amorphous InGaZnO<sub>4</sub> with a low mass density of 4.75 g cm⁻³, O atom (neighbours Zn at 1.83 Å (which has 3 O), In at 2.16 Å (5 O), In at 2.21 Å (5 O); 3.89 Å from the defect) at an O vacancy (charge +1; the missing O was bonded to 3 In and 1 Ga; nearest metals In at 2.3 Å, Ga at 2.3 Å, In at 2.4 Å, In at 2.5 Å and In at 3.6 Å) by r²SCAN (remark: not checked against measurements; a learned potential made the glass; this form is never the stable one in HSE06) -> one-third of the trace of the ¹⁷O hyperfine tensor -30.7 MHz, ¹⁷O hyperfine coupling A<sub>xx</sub> (smallest-magnitude principal value) -16.9 MHz, intermediate-magnitude principal value of the ¹⁷O hyperfine tensor -17.2 MHz, ¹⁷O HFC tensor principal value of greatest magnitude -57.9 MHz